Calculated properties

## metal-ferroelectric-metal stack of (001)-oriented P4mm BaTiO₃ and Pt(001) electrodes at zero bias, 17 cation planes thick, ending in BaO, fcc Pt strained to fit the film, abrupt single-domain model, with La in place of all the outermost cations at its top interface, polarized away from the top interface, reached by spontaneous reversal from the opposite polarity
PBEsol with a finer k-mesh on r2SCAN+rVV10 geometries results
remark: the same calculation in HSE06 missed its lab check
Schottky barrier for electrons ΦBn (P away from the contact): 0.85 eV
n-type Schottky barrier with polarisation pointing towards the interface: 0.98 eV
p-type SBH (polarization away from the interface): 0.98 eV
depth of the valence-band maximum below the electrode Fermi level (P toward the interface): 0.85 eV

## metal-ferroelectric-metal stack of (001)-oriented P4mm PbZr₀.₅Ti₀.₅O₃ and Pd(001) electrodes at zero bias, 16 cation planes thick, ending in (Zr,Ti)O2 below and PbO above, ordered alloy, fcc Pd strained to fit the film, single domain, polarized away from the top interface
HSE06 band edges on the r2SCAN+rVV10 line-up results
remark: this method missed its lab check; an interface reacted
Schottky barrier for electrons ΦBn (P away from the contact): 2.01 eV
n-type Schottky barrier with polarisation pointing towards the interface: 0.83 eV
p-type SBH (polarization away from the interface): 1.53 eV
depth of the valence-band maximum below the electrode Fermi level (P toward the interface): 2.71 eV

## wurtzite Al₀.₈₆B₀.₁₄N(0001) film sandwiched between two Pt(111) electrodes under short-circuit boundary conditions, 8 cation layers thick, ordered alloy with minority cations in zigzag chains, fcc Pt strained to match the film, abrupt interfaces, single domain
RPBE on r2SCAN+rVV10 geometries results
remark: the same calculation in HSE06 missed its lab check; an electrode reconstructed
Schottky barrier for electrons ΦBn (P away from the contact): 3.39 eV
n-type Schottky barrier with polarisation pointing towards the interface: 3.36 eV
p-type SBH (polarization away from the interface): 1.17 eV
depth of the valence-band maximum below the electrode Fermi level (P toward the interface): 1.20 eV

## metal-ferroelectric-metal stack of (001)-oriented P4mm PbTiO₃ and Au(001) electrodes at zero bias, 17 cation layers, TiO₂-terminated, fcc Au electrodes clamped to the film's in-plane lattice, abrupt interfaces, single-domain state
LDA on r2SCAN+rVV10 geometries results
remark: the same calculation in HSE06 missed its lab check; the electrode is strained by up to 5.7%; sensitive to the k-mesh; a band edge is near the Fermi level in r2SCAN+rVV10, so carriers may spill into the film
Schottky barrier for electrons ΦBn (P away from the contact): 0.91 eV
n-type Schottky barrier with polarisation pointing towards the interface: 0.09 eV
p-type SBH (polarization away from the interface): 0.69 eV
depth of the valence-band maximum below the electrode Fermi level (P toward the interface): 1.50 eV

## MFM capacitor at V = 0 (film: Pca21 Hf₀.₅Zr₀.₅O₂ (001), both electrodes: TiN (111) with Ti termination), cation-ordered alloy, 8 cation planes thick, rocksalt TiN coherently strained to the film, sharp interfaces, no domain walls, P with respect to cubic fluorite, nitrogen excess of 1/2 per outermost cation at the upper interface, P toward that interface
RPBE on r2SCAN+rVV10 geometries results
remark: the same calculation in HSE06 missed its lab check; a band edge is near the Fermi level in r2SCAN+rVV10, so carriers may spill into the film; electrons in the film probably pin an interface's barrier
n-type Schottky barrier with polarisation pointing towards the interface: 0.22 eV

## metal-ferroelectric-metal stack of (001)-oriented P4mm PbZr₀.₅Ti₀.₅O₃ and Rh(001) electrodes at zero bias, cation-plane thickness 17, (Zr,Ti)O₂ terminations, ordered Zr-Ti alloy, fcc rhodium electrodes strained to the film, idealized abrupt single-domain model
r2SCAN+rVV10 results
remark: the same calculation in HSE06 missed its lab check; the electrode is strained by up to 6.0%
Schottky barrier for electrons ΦBn (P away from the contact): 1.47 eV
n-type Schottky barrier with polarisation pointing towards the interface: 0.49 eV
p-type SBH (polarization away from the interface): 1.34 eV
depth of the valence-band maximum below the electrode Fermi level (P toward the interface): 2.32 eV

## a shorted capacitor of tetragonal (P4mm) KNbO3 (001) between Ir-ended IrAl(001) electrodes, 16 cation planes thick, ending in NbO2 below and KO above, CsCl-type IrAl strained to fit the film, abrupt single-domain model, polarized toward the top interface
PBEsol with a finer k-mesh on r2SCAN+rVV10 geometries results
remark: the same calculation in HSE06 missed its lab check; the electrode is strained by up to 6.1%; sensitive to the k-mesh; carriers spilled into the film in r2SCAN+rVV10, so barriers and fields reflect a pinned band edge, not the interface
Schottky barrier for electrons ΦBn (P away from the contact): 0.06 eV
n-type Schottky barrier with polarisation pointing towards the interface: -0.17 eV
p-type SBH (polarization away from the interface): 1.49 eV
depth of the valence-band maximum below the electrode Fermi level (P toward the interface): 1.72 eV

## short-circuited capacitor of wurtzite Al₀.₆₇Sc₀.₃₃N (0001) between a Pt(111) bottom electrode and an Au(111) top electrode, 8 cation planes thick, ordered alloy with zigzag chains of the rarer cation, fcc Pt and fcc Au strained to fit the film, abrupt single-domain model, polarized away from the top interface
RPBE on r2SCAN+rVV10 geometries results
remark: the same calculation in HSE06 missed its lab check
Schottky barrier for electrons ΦBn (P away from the contact): 2.05 eV
n-type Schottky barrier with polarisation pointing towards the interface: 1.88 eV
p-type SBH (polarization away from the interface): 0.85 eV
depth of the valence-band maximum below the electrode Fermi level (P toward the interface): 1.02 eV

## a shorted capacitor of tetragonal (P4mm) BaTiO3 (001) on SrO-ended SrRuO3(001) and under Ir(001), 17 cation planes thick, ending in TiO2, cubic perovskite SrRuO3 and fcc Ir strained to fit the film, abrupt single-domain model, polarized away from the top interface, reached by spontaneous reversal from the opposite polarity
r2SCAN+rVV10 results
remark: the same calculation in HSE06 missed its lab check; sensitive to spin; a band edge is near the Fermi level in r2SCAN+rVV10, so carriers may spill into the film
Schottky barrier for electrons ΦBn (P away from the contact): 0.44 eV
n-type Schottky barrier with polarisation pointing towards the interface: 0.19 eV
p-type SBH (polarization away from the interface): 1.78 eV
depth of the valence-band maximum below the electrode Fermi level (P toward the interface): 2.03 eV

## tetragonal KNbO₃(001) film (space group P4mm) between two short-circuited LaO-terminated LaNiO₃(001) electrodes, 17 cation planes thick, ending in NbO2, cubic perovskite LaNiO3 strained to fit the film, started as one domain, polarity named as it started
spin-polarized r2SCAN+rVV10 on geometries relaxed without spin results
remark: the same calculation in HSE06 missed its lab check; the film split into two opposed domains, so its polarization and field are only means; sensitive to the k-mesh; carriers spilled into the film in r2SCAN+rVV10, so barriers and fields reflect a pinned band edge, not the interface; rough, as the potential in the film isn't linear
Schottky barrier for electrons ΦBn (P away from the contact): -0.34 eV
n-type Schottky barrier with polarisation pointing towards the interface: -0.36 eV
p-type SBH (polarization away from the interface): 2.31 eV
depth of the valence-band maximum below the electrode Fermi level (P toward the interface): 2.32 eV

## RuAl(110)/Pca2_1-Hf₀.₅Zr₀.₅O₂(001)/RuAl(110) heterostructure under short-circuit boundary conditions, 8 cation planes thick, ordered alloy, CsCl-type RuAl strained to fit the film, abrupt single-domain model, polarization counted from cubic fluorite, with 1/2 O added and 1/2 H added for each outermost cation at its top interface, polarized away from the top interface
HSE06 band edges on the r2SCAN+rVV10 line-up results
remark: this method missed its lab check
Schottky barrier for electrons ΦBn (P away from the contact): 2.04 eV
n-type Schottky barrier with polarisation pointing towards the interface: 2.13 eV
p-type SBH (polarization away from the interface): 3.73 eV
depth of the valence-band maximum below the electrode Fermi level (P toward the interface): 3.64 eV

## MFM capacitor at V = 0 (film: Pca21 Hf₀.₅Zr₀.₅O₂ (001), both electrodes: IrO₂ (100) with O termination), 8 cation planes thick, ordered alloy, rutile IrO2 strained to fit the film, abrupt single-domain model, polarization counted from cubic fluorite, with 1/2 O added for each outermost cation at its top interface, polarized toward the top interface
TASK on r2SCAN+rVV10 geometries results
remark: the same calculation in HSE06 missed its lab check; an electrode reconstructed
Schottky barrier for electrons ΦBn (P away from the contact): 4.35 eV
n-type Schottky barrier with polarisation pointing towards the interface: 5.12 eV
p-type SBH (polarization away from the interface): 1.04 eV
depth of the valence-band maximum below the electrode Fermi level (P toward the interface): 0.26 eV

## short-circuited capacitor of tetragonal P4mm PbTiO₃ (001) between a SrO-terminated SrRuO₃(001) bottom electrode and a Pt(001) top electrode, TiO₂-ended film 17 cation planes thick, cubic perovskite SrRuO₃ and fcc Pt in-plane matched to the film, abrupt single-domain, polarization pointing down
TASK on r2SCAN+rVV10 geometries results
remark: the same calculation in HSE06 missed its lab check; carriers spilled into the film in r2SCAN+rVV10, so barriers and fields reflect a pinned band edge, not the interface
Schottky barrier for electrons ΦBn (P away from the contact): 0.87 eV
n-type Schottky barrier with polarisation pointing towards the interface: -0.42 eV
p-type SBH (polarization away from the interface): 1.62 eV
depth of the valence-band maximum below the electrode Fermi level (P toward the interface): 2.91 eV

## short-circuited Pd/o-HfO₂/Pd heterostructure (polar Pca2_1 phase, all layers (111)-oriented), single-domain slab with 6 cation planes, fcc palladium strained to fit it, atomically abrupt interfaces, polarization measured from the cubic fluorite structure
spin-polarized r2SCAN+rVV10 on geometries relaxed without spin results
remark: the same calculation in HSE06 missed its lab check
Schottky barrier for electrons ΦBn (P away from the contact): 2.64 eV
n-type Schottky barrier with polarisation pointing towards the interface: 2.46 eV
p-type SBH (polarization away from the interface): 2.30 eV
depth of the valence-band maximum below the electrode Fermi level (P toward the interface): 2.47 eV

## a shorted capacitor of polar (Pca21) Hf0.5Zr0.5O2 (001) between O-ended RuO2(100) electrodes, 8 cation planes thick, ordered alloy, rutile RuO2 strained to fit the film, abrupt single-domain model, polarization counted from cubic fluorite, with 1/2 O added and 1/2 H added for each outermost cation at its top interface, polarized toward the top interface
spin-polarized r2SCAN+rVV10 on geometries relaxed without spin results
remark: the same calculation in HSE06 missed its lab check; sensitive to spin
Schottky barrier for electrons ΦBn (P away from the contact): 3.78 eV
n-type Schottky barrier with polarisation pointing towards the interface: 3.86 eV
p-type SBH (polarization away from the interface): 0.88 eV
depth of the valence-band maximum below the electrode Fermi level (P toward the interface): 0.80 eV